Computed values

Compound  System  Method  Remark  Binding energy to the surface (negative if bound) [eV]
Al(CH3)3 adsorbed on Mo(321) precovered with 1.8 acac per nm²  1.67 nm² cell, acac: acetylacetonate  optB88-vdW//rev-vdW-DF2  the same calculation in rev-vdW-DF2 missed its lab check on clean surfaces; an adsorbed state may be short-lived; it may split as it lands; the layer has a lower arrangement that the search missed  -2.12